DFT results

formula & space group & case & method & result \\
\hline
anatase titania & #141 & iron atom occupying a titanium lattice site (Fe$_{Ti}$), charge: -1 e, spin state: S = 5/2, approximate point group: -42m (D$_{2d}$) & PBEsol on HSE06 geometries & net unpaired spin on all iron atoms combined 3.97 electrons; net unpaired spin on all oxygen atoms combined 0.80 electrons; net unpaired spin on all titanium atoms combined 0.23 electrons \\
diamond cubic Si & Fd-3m & interstitial Fe, charge +1, spin 3/2, about C3v symmetry & PBEsol on HSE06 geometries & net unpaired spin on all iron atoms combined 2.06 electrons; net unpaired spin on all silicon atoms combined 0.94 electrons \\